Computed values

## F₅InPd (Pnna)
DFT (r2SCAN) results
largest atomic moment: 1.41 μB
magnetisation: 0.00 T
lead of parallel spins over the best other order: -3 meV per magnetic atom

## FeGe₂Ni₅ (I4₁/amd), (102) face
DFT (r2SCAN) results
work function: 4.8 eV

## As₂Li₂Mg (R-3m)
r²SCAN+rVV10 results
volume: 17 Å³/atom

## ordered Ge₀.₅Si₀.₅ (R-3m)
AFQMC on cohesion (against r²SCAN+rVV10) results
correction by AFQMC to the cohesive energy: -0.04 eV per atom

## N₅Ti₄ (I4/m), (001) face
DFT (r2SCAN) results
work function: 3.9 eV

## Cu2RuO4 (P-3m1)
DFT (r2SCAN) results
volume: 10 Å³/atom

## Rh3V2O10 (P42/mnm)
r²SCAN+rVV10 results
magnetic moment: 0.0 μB/atom

## Y2TiO3(O2)2 (P212121)
r²SCAN+rVV10 results
density: 4.75 g/cm³
energy above competing phases: 191 meV/atom
cohesive energy: 6.21 eV/atom

## H₃Tc₂W₂ (Pbam), (110) face
DFT (r2SCAN) results
work function: 4.5 eV

## Fe₄MoTi (F-43m), (110) face
DFT (r2SCAN) results
surface energy: 2.6 J/m2

## FePb₂Sb (P-1)
r²SCAN+rVV10 results
density: 8.83 g/cm³
energy above competing phases: 59 meV/atom
cohesive energy: 3.45 eV/atom
states at Fermi level: 0.37 per eV per atom

## Cs₂MgTe₂ (P-4m2)
r²SCAN+rVV10 results
magnetic moment: 0.0 μB/atom

## CoSnTh (P-62m)
DFT (PBEsol) results
bulk modulus: 124 GPa

## Bi₄PoSeTe₄ (P2/m)
rev-vdW-DF2 results
formation energy: -0.2 eV/atom

## AlCuSn₂ (Cmce)
DFT (r2SCAN) results
volume: 21 Å³/atom

## Ag₂Cl₇Sc (P-1)
r²SCAN+rVV10 results
volume: 24 Å³/atom

## YMnO2(BO3) (C2/m)
PET-OMat, harmonic, on a structure that the potential relaxed and DFT didn't results
lowest optical phonon at Γ (negative if imaginary) by a learned potential: -4 cm⁻¹
highest phonon at Γ without the LO shift by a learned potential: 1234 cm⁻¹
lowest phonon among the waves that double the cell (negative if imaginary) by a learned potential: 42 cm⁻¹
top of the phonon spectrum by a learned potential: 1294 cm⁻¹

## CuNi₃O₆ (Cmmm)
r²SCAN+DMFT at 600 K results
magnetic ions' share of the states at the poorer edge of the gap by DMFT, taken as 0 if there is no gap or a wide band sets it: 0.00 %

## Cr₂PtRb₂Te₄ (Fmmm)
hybrid DFT (HSE06) results
calculated band gap: 1.6 eV

## AsFeO₆Y (Pna2₁)
r²SCAN+U+rVV10 results
magnetic moment: 0.0 μB/atom

## GeTa₃ (Pnma), spin-paired calculation
DFT (r2SCAN) results
density: 14.85 g/cm³
cohesive energy: 7.27 eV/atom
states at Fermi level: 0.366 per eV per atom
lab value: GeTa3 (Fe3P type, I-4): density = 14.83 g/cm³ (X-ray density, X-ray powder diffraction)

## Al₃C₃Sc (P6₃/mmc)
r²SCAN+rVV10 results
density: 3.34 g/cm³
energy above competing phases: -84 meV/atom
cohesive energy: 6.02 eV/atom

## CsPbAsSe3 (P213)
hybrid DFT (HSE06) results
calculated least direct gap: 1.82 eV
calculated band gap with spin-orbit coupling: 1.44 eV

## Be₂Mn (Fd-3m)
DFT (r2SCAN) results
shear modulus: 156 GPa
Young's modulus: 315 GPa